First-principles data

DFT-r2SCAN gives LaCo8BeSi4 (space group I4/mcm, No. 140) a magnetic moment per atom of 0.6 μ_B/atom.

DFT-r2SCAN predicts that CdI2-type manganese(II) iodide has a magnetic moment per atom of 0.0 μ_B/atom.

DFT-r2SCAN predicts that Na2Hf2Sb2O (space group I4/mmm, No. 139) has a magnetic moment per atom of 0.0 μ_B/atom.

DFT-r2SCAN predicts that NaBaTiNbO6 (space group F-43m) has a magnetic moment per atom of 0.0 μ_B/atom.